Simulation summary

We ran DFT-PBEsol on Cl at the Σ5 (310)[001] symmetric tilt grain boundary in bcc Mo (one solute atom per 0.78 nm²) (remark: only its sign in r2SCAN was checked against measurements) and found that its change in ideal work of separation per segregant atom, Rice-Wang thermodynamic model, segregant remaining at its as-fractured site (negative if embrittling) is -4.03 eV. We ran DFT (r2SCAN) on H at the Σ13 (510)[001] symmetric tilt grain boundary in fcc Cu (one solute atom per 0.98 nm²) (remark: only its sign was checked against measurements) and found that its change in ideal work of separation per segregant atom, Rice-Wang thermodynamic model, segregant at its most favourable site on either fracture surface (negative if embrittling) is -0.43 eV and its segregation-induced change in ideal work of fracture per unit area, solute at its most stable site on either fracture surface is -0.07 J/m².